DFT results

Calculations on In2SnS (indium tin sulfide) (space group I-42d, tetragonal) with HSE06+D3 yield a calculated minimum vertical gap between the valence and conduction bands of 0.45 eV, a calculated band gap with SOC of 0.36 eV, a crystallographic density D_x of 5.33 g/cm^3 and an energy above the lowest-energy combination of other phases of 118 meV atom⁻¹.
Calculations on intermetallic Hf6Al7 (space group R-3m, rhombohedral) with DFT (r2SCAN) yield a crystallographic density D_x of 8.86 g/cm^3, an energy above the lowest-energy combination of other phases of -13 meV atom⁻¹, a cohesive energy of 5.36 eV per atom and a total DOS at the Fermi energy of 0.39 per eV per atom.
Calculations on HfNbC (hafnium niobium carbide) (space group Imma, orthorhombic) with DFT (r2SCAN) yield an average volume per atom of 15.2 Å^3/atom.
With r2SCAN+rVV10, we obtain for Hg7PtIn32Se24 (mercury platinum indium selenide) (space group P1, triclinic) a rigidity modulus of 9 GPa and a modulus of elasticity of 24 GPa.
Calculations on rhombohedral BaTiO3 (space group R3m) with hybrid DFT (HSE06) yield a calculated minimum vertical gap between the valence and conduction bands of 4.33 eV. As measured, BaTiO3 (P4mm) has a smallest direct gap of 3.05 eV (298 K, optical absorption).
Calculations on Heusler Ni2NbGa with DFT (r2SCAN) yield a rigidity modulus of 49 GPa and a modulus of elasticity of 136 GPa.
With r2SCAN+U, we obtain for Mn(NO3)2 (space group Pa-3, cubic) a calculated minimum vertical gap between the valence and conduction bands of 3.13 eV.
Calculations on GaSbSe3 (space group Cmc21) with G0W0 with spin-orbit coupling yield a calculated energy band gap of 1.93 eV.
With DFT (r2SCAN), we obtain for orthorhombic AgAlO2 a magnetic moment of 0.00 μB/atom.
Calculations on intermetallic Ti5Al11 (space group I-4m2, tetragonal) with DFT (r2SCAN) yield a formation energy of -0.45 eV per atom.
With DFT (r2SCAN), we obtain for a (10-10) slab of intermetallic NbAl2 (space group P6_3/mmc, hexagonal) a work function φ of 4.38 eV.
With hybrid DFT (HSE06), we obtain for Rb18La5TiSb12O36 (space group Cm, monoclinic) an average volume per atom of 21.4 Å^3/atom.
With DFT (r2SCAN), we obtain for YCoGe (yttrium cobalt germanide) (space group Pnma, orthorhombic) a formation energy of -0.64 eV per atom.
Calculations on a (101) slab of intermetallic LuNiGa (space group Pnma, orthorhombic) (nonmagnetic calculation) with DFT (r2SCAN) yield an E_surf of 1.34 J/m^2.
With r2SCANh, we obtain for Sr15ZnGe16O48 (space group Cm) an average volume per atom of 10.8 Å^3/atom.
With DFT (r2SCAN), we obtain for a (10-1) slab of Sc3SiSe2 (space group C2/c, monoclinic) a work function φ of 3.51 eV.
With hybrid DFT (HSE06), we obtain for SrCuF4 (strontium copper fluoride) (space group I4/mcm, tetragonal) (remark: the magnetic order is undecided) a largest atom-resolved magnetic moment of 0.81 μB, a μ_0M_s of 0.00 T and an energy of the lowest non-ferromagnetic order relative to the ferromagnetic state of 0.0 meV per magnetic atom.
With DFT (r2SCAN), we obtain for the (321) surface of LaCu3Ni4O12 (space group Im-3) an E_surf of 1.47 J/m^2.
Calculations on Mg15CdZn16S32 (magnesium cadmium zinc sulfide) (space group I-4m2, tetragonal) with r2SCANh yield a formation energy of -1.31 eV per atom.
With derived from HSE06, and from the study of doping limits (r2SCAN, against HSE06's band edges), we obtain for stannite Cu2ZnSiTe4 (space group I-42m) a width of the Fermi-level window between the doping limits of 0.46 eV.
With DFT (r2SCAN), we obtain for parkerite-type Rh3Bi2S2 a rigidity modulus of 28 GPa and a modulus of elasticity of 75 GPa.
Calculations on Cu2CdSnTe2S2 (space group C2, monoclinic) with DFT (r2SCAN) yield a B_0 of 59 GPa.
Calculations on intermetallic Ti2VPt5 (space group Ibam, orthorhombic) with DFT (r2SCAN) yield a largest atom-resolved magnetic moment of 1.54 μB, a μ_0M_s of 0.00 T, an absolute DOS spin polarization at E_F of 0.00 % and an energy of the lowest non-ferromagnetic order relative to the ferromagnetic state of -21 meV per magnetic atom.
Calculations on intermetallic K3PdHg2 (space group Immm, orthorhombic) with DFT (r2SCAN) yield a crystallographic density D_x of 4.69 g/cm^3, an energy above the lowest-energy combination of other phases of 131 meV atom⁻¹, a cohesive energy of 1.36 eV per atom and a total DOS at the Fermi energy of 0.48 per eV per atom.
Calculations on a (0001) slab of intermetallic Rh2Pt7 (space group P-31m, trigonal) with DFT (r2SCAN) yield a r²SCAN adsorption energy of H of -0.382 eV, a r2SCAN-calculated adsorption energy E_ads for CO of -1.57 eV and an atomic hydrogen adsorption energy minus CO adsorption energy from the r²SCAN meta-GGA of 1.19 eV.
With r2SCAN+rVV10, we obtain for a (001) slab of orthorhombic CuTe an E_surf of 0.18 J/m^2.
Calculations on GaSbO4 (space group Cmmm) with r2SCAN+rVV10 yield a magnetic moment of 0.00 μB/atom.
Calculations on Sr3ZnNb2O9 (strontium zinc niobium oxide) (space group P-3m1, trigonal) with DFT (r2SCAN) yield a rigidity modulus of 67 GPa and a modulus of elasticity of 175 GPa.
With DFT-PBEsol, we obtain for a (118) slab of intermetallic BaZnBi2 (space group I4/mmm, tetragonal) an E_surf of 0.51 J/m^2.
Calculations on K3SnTe3 (potassium tin telluride) (space group P2_1/c, monoclinic) with r2SCAN+rVV10 yield a formation energy of -0.99 eV per atom.
With DFT (r2SCAN), we obtain for W a crystallographic density D_x of 19.22 g/cm^3, an energy above the lowest-energy combination of other phases of -3 meV atom⁻¹, a cohesive energy of 7.99 eV per atom and a total DOS at the Fermi energy of 0.37 per eV per atom. When it is measured, the density is 19.3 g/cm³ (bulk) and the cohesive energy is 8.8 eV per atom (sublimation energy).
Calculations on a (10-11) slab of TiNb3O6 (titanium niobium oxide) (space group R-3, rhombohedral) with r2SCAN+U yield a ΔE_H* (anion site) of -0.06 eV.